First-principles data

When a (110)-oriented Pt₄CuGa surface (C2/m) (10.8 Å film) is calculated with PBEsol, the electron work function is 5.0 eV. We ran MGGAC on a (100)-oriented Ti₂VC₃ surface (I4/mmm) (6.0 Å film) and found that its electron work function is 3.8 eV. We ran PBEsol on a (010)-oriented Sr₂N₂Cl surface (C2/c) (6.1 Å film) and found that its electron work function is 1.8 eV. We ran PBEsol on a (100) film of YPd₂Ga (about 7 Å thick) and found that its electron work function is 4.4 eV.